DFT results

Compound; Symmetry; Case; Theory; Calculated band gap [eV]; lab value
yttrium oxybromide; R-3m; -; M08-SO; 6.6; -
V2CAsP; P2/m; -; N12-SX; 0.0; -
InGaAlP3; C2221; -; evGW0@r2SCAN; 2.2; -
In4GaP4Sb; Imm2; at 4.5 GPa; DFT-HSE06; 1.1; -
K2TlVSe4; I-42m; -; DFT-HSE06; 2.2; -
NaKTl2Br4; Cmmm; -; DSH; 3.9; -
Y2S3; P-3m1; -; HSE06+D3(BJ); 2.6; Y2S3 (monoclinic, P21/m): band gap 2.58 eV
Ba2LuAsO6; Fm-3m; -; PBEsol+D3(BJ); 3.1; -